crystal  theory  breakdown voltage [V]
20 um 2H-BP with 2E15/cm3 doping  PBE bands corrected to HSE06 with PBE electron-phonon scattering, in energy-diffusion and device equations  933